Calculated properties

1. Co$_{3}$CuNi intermetallic in Cm, no. 8: LDA (remark: doubtful: it includes the strain energy of another functional's geometry) mixing energy relative to Co$_{4}$Ni and Cu$_{4}$Ni in the I4/m structure 68.27 meV atom⁻¹
2. CoCu3Ni in Cm: EAM (force field) (remark: doubtful: the cell and its end members may not have kept one structure) mixing energy relative to Co$_{4}$Ni and Cu$_{4}$Ni in the I4/m structure 12.81 meV atom⁻¹